DFT results

Q: What does r2SCAN+D3(BJ) give for monoclinic ordered Mg0.6Zn0.4O [C2/m] (under biaxial strain of +0.75% in the (010) plane)?
A: The elastic strain energy is 1.249 meV atom⁻¹ and the mean in-plane normal stress in the tension-positive convention is 2.833 GPa.

Task: estimate the DFT-PBEsol result for trigonal Sr2CoZnO2Se2 [P3m1] (-1.5% uniaxial strain parallel to [11-20]) (remark: not the ground state).
Answer: elastic strain energy 1.039 meV atom⁻¹ and uniaxial tensile stress (negative in compression) -1.190 GPa

Q: What does DFT (r2SCAN) give for monoclinic LuTaS4 [C2/c] (+1.5% uniaxial strain parallel to [001])?
A: The elastic strain energy is 1.976 meV atom⁻¹ and the uniaxial tensile stress (negative in compression) is 2.017 GPa.

Q: What does GFN1-xTB (tight binding) give for rutile-type RuO2 (under +2.25% shear between [100] and [001])?
A: The elastic strain energy is 1.238 meV atom⁻¹ and the shear stress component is 1.649 GPa.

Task: estimate the GFN1-xTB (tight binding) result for trigonal Ga2AlBP4 [P3m1] (under biaxial strain of +1.5% in the (10-10) plane).
Answer: elastic strain energy 4.297 meV atom⁻¹ and mean in-plane normal stress in the tension-positive convention 2.287 GPa

Task: estimate the DFT (r2SCAN) result for Sc6CuAuIn4 [I4/mmm] (-3% biaxial strain in the (001) plane) (remark: doubtful).
Answer: elastic strain energy 8.076 meV atom⁻¹

Q: What does DFT (LDA) give for LiNbO3-type ZnGeO3 [R3c] (-1% uniaxial strain parallel to [11-20])?
A: The elastic strain energy is 0.955 meV atom⁻¹ and the uniaxial tensile stress (negative in compression) is -3.298 GPa.

Task: estimate the DFT (r2SCAN) result for InAl4PAs4 [R3m] (+1% biaxial strain in the (0001) plane).
Answer: elastic strain energy 2.351 meV atom⁻¹ and mean in-plane normal stress in the tension-positive convention 1.597 GPa

Task: estimate the DFT (r2SCAN) result for tetragonal BeZn3Te4 [P-4m2] (under biaxial strain of +1.2% in the (100) plane).
Answer: elastic strain energy 2.559 meV atom⁻¹ and mean in-plane normal stress in the tension-positive convention 1.249 GPa

Task: estimate the PET-OMat-S (machine-learned potential) result for monoclinic Y2O3 [C2/m] (under +2.25% shear between [100] and [010]).
Answer: elastic strain energy 2.002 meV atom⁻¹ and shear stress component 2.051 GPa

Q: What does r2SCAN+rVV10 give for Ag4TiTe4 [I-42m] (-4.5% biaxial strain in the (110) plane, other dimensions held)?
A: The elastic strain energy is 43.45 meV atom⁻¹ and the mean in-plane normal stress in the tension-positive convention is -6.051 GPa.

Q: What does EDIP (force field) give for open-framework Si (Si24) (under biaxial strain of +1% in the (010) plane)?
A: The elastic strain energy is 1.595 meV atom⁻¹ and the mean in-plane normal stress in the tension-positive convention is 1.118 GPa.

Task: estimate the DFT-PBEsol result for rhombohedral LiH [R3m] (ε_biax = -4.5% in the (0001) plane, all other strains zero).
Answer: elastic strain energy 12.41 meV atom⁻¹ and mean in-plane normal stress in the tension-positive convention -6.003 GPa

Task: estimate the DFT (LDA) result for Cr2Co [Fd-3m] (-1.5% biaxial strain in the (111) plane).
Answer: elastic strain energy 6.680 meV atom⁻¹ and mean in-plane normal stress in the tension-positive convention -6.438 GPa

Task: estimate the r2SCAN+D3(BJ) result for skippenite (Bi2Se2Te) (under +3.6% shear between [1-100] and [11-20]).
Answer: elastic strain energy 3.429 meV atom⁻¹ and shear stress component 0.991 GPa

Q: What does DFT-PBEsol give for cubic TaPtGa [F-43m] (+2% strain along [110], no Poisson relaxation)?
A: The elastic strain energy is 6.157 meV atom⁻¹ and the uniaxial tensile stress (negative in compression) is 5.981 GPa.